{"formula": "RhCl(PF₃)₂* + Al* → Rh(PF₃)₂* + AlCl* on Rh(211)", "xc": "RPBE//rev-vdW-DF2", "remark": "a bond is so stretched that an adsorbate may be little more than its pieces; the barrier may be far too high, as the path may not begin at the reactant's lowest pose; the path may not begin at the reactant's pose; further bonds break past the saddle", "activation barrier from the separately adsorbed reactants [eV]": 0.73}
{"formula": "the reaction CHCHCCHO* + O* → CHCHCCO* + OH* on Ir(100)", "xc": "optB88-vdW//rev-vdW-DF2", "remark": "the same calculation in rev-vdW-DF2 missed its lab check", "activation barrier from the separately adsorbed reactants [eV]": 1.46}
{"formula": "CH₂C(O)CHC(O)O* + O* → CHC(O)CHC(O)O* + OH* on Pt(111)", "xc": "r2SCAN+rVV10//rev-vdW-DF2", "remark": "the same calculation in rev-vdW-DF2 missed its lab check", "activation barrier from the separately adsorbed reactants [eV]": 1.72}